rhombohedral NaHF2 (space group R-3m, rhombohedral), -3.6% uniaxial strain along [0001]; optB86b-vdW; calculated Eg 7.0 eV